compound & space group & system & method & remark & result \\
\hline
Nb4SiTe4 & Pbam & - & r2SCAN+rVV10 & - & density 6.39 g/cm³; energy above competing phases -98 meV/atom; cohesive energy 5.37 eV/atom; states at Fermi level 0.13 per eV per atom \\
YFe$_{4}$Ge$_{2}$ & Pnnm & spin polarization neglected & r2SCAN & - & density 7.94 g/cm³; cohesive energy 4.28 eV/atom; states at Fermi level 1.554 per eV per atom \\
Zr$_{3}$NbC$_{4}$ & C2/m & neutral C vacancy & PBEsol & - & change of the net moment by a vacancy 0.00 μB \\
HfTaB3 & Cmcm & - & r2SCAN+rVV10 & - & volume 10.4 Å³/atom \\
Ga$_{3}$SiCN$_{3}$ & P3m1 & - & r2SCAN+rVV10 & - & density 5.50 g/cm³; energy above competing phases 65 meV/atom; cohesive energy 5.12 eV/atom \\
CdInAsS & R3m & - & r2SCAN+rVV10 & - & energy of formation -0.56 eV/atom \\
DyBr$_{2}$Cl & C2/m & - & HSE06 & 4f levels left out & calculated least direct gap 5.01 eV; calculated band gap with spin-orbit coupling 4.90 eV \\
BaV$_{3}$O$_{8}$ & P2$_{1}$/m & - & r2SCAN+U & - & volume 13.5 Å³/atom \\